{"compound": "SrZn2Sb2", "space_group": "P-3m1", "system": "neutral Sr-on-Zn antisite, 30-atom cell, from the pure elements", "method": "PBE+D3", "remark": "doubtful: it includes the strain energy of another functional's geometry", "formation energy [eV]": -0.13}
{"compound": "CoCu₅", "space_group": "P2/m", "system": "(001) surface, 6.2 Å film", "method": "DFT-r2SCAN", "total magnetic moment per atom [Bohr magnetons per atom]": 0.31}
{"compound": "ordered Ge₁.₅Si₁.₅N₄", "space_group": "P6̄", "system": "neutral nitrogen vacancy (next to 3 Si), 28-atom cell", "method": "RPBE", "maximum spin magnetic moment on a single atom [μ_B]": 0.103}
{"compound": "HfTiNbN₃", "space_group": "Imm2", "system": "(010) surface, 8.7 Å film", "method": "DFT-r2SCAN", "specific surface energy [J m-2]": 1.56}
{"compound": "In₃GaGeTe₅", "space_group": "C2", "method": "rev-vdW-DF2", "density of states N(E) averaged over approximately E_F ± 0.4 eV [states/eV per atom]": 0.401}
{"compound": "double perovskite Cs₂NaScCl₆", "method": "HSE03", "computed maximum gap around the Fermi energy [eV]": 5.343, "computed ε(lowest unoccupied) − ε(highest occupied) [eV]": 5.343}
{"compound": "TiSiO₄", "space_group": "Cmmm", "system": "fluorine at the oxygen position (next to 2 Si and 1 Ti), 25% F", "method": "AM05", "computed maximum gap around the Fermi energy [eV]": 2.150, "computed ε(lowest unoccupied) − ε(highest occupied) [eV]": 0.000}
{"compound": "RhCo", "space_group": "P6̄m2", "system": "(112̄0) surface, 7.8 Å film", "method": "DFT-PBE", "total magnetic moment per atom [Bohr magnetons per atom]": 1.31}